At the r2SCAN meta-GGA level, the Au₂Sn₂Sr (010) surface [P2₁/m, No. 11] (film thickness 6.9 Å) shows a calculated Eg of 0.00 eV.